Simulation summary

α-O [C2/m, no. 12], +2% axial strain in the [010] direction; HISS (remark: doubtful: a reported test of magnetic order or of stability may not show what is said of it); net moment 1.00 μB per atom
Pd8Pt2Mn [C2/m, no. 12], FM ordering; DFT-PBEsol; longitudinal speed of sound in a polycrystal 4.721 km/s; transverse speed of sound in a polycrystal 2.245 km/s; elastic Debye temperature 308.1 K